Within r²SCAN, an O atom (bonded to 1 In and 3 Zn; 3.73 Å from the defect) at interstitial H (charge -1; as a hydroxyl; nearest metals Zn at 2.3 Å, In at 2.4 Å, Zn at 2.4 Å, Zn at 2.5 Å and Zn at 2.8 Å) in InGaZnO4 with an amorphous structure (remark: such values missed their lab check; a learned potential made the glass; it may ionize in a larger cell; metals trap two of the electrons, and in HSE06 such forms are almost never as stable as charge +1; includes a lasting rearrangement of the glass) is found to have a quadrupole coupling C_Q of ¹⁷O of 2.36 MHz and a field-gradient asymmetry η of 0.51.
Within scalar-relativistic ωB97M-V, a pair of neutral Fe and Zr atoms in vacuum (zero of energy at infinitely separated atoms, lowest electronic state obtained) (remark: not checked against measurements) is found to have an interaction energy (1.2 Å apart) of 30.50 eV, an interaction energy (1.3 Å apart) of 16.18 eV, an interaction energy (1.4 Å apart) of 7.792 eV, an interaction energy (1.5 Å apart) of 3.129 eV, an interaction energy (1.6 Å apart) of 0.759 eV and an interaction energy (1.8 Å apart) of -0.467 eV.